Ge2RhSe2Te2 (space group C2/m) by rev-vdW-DF2 => Rh-site bond length averaged over the 6 nearest neighbours 2.589 Å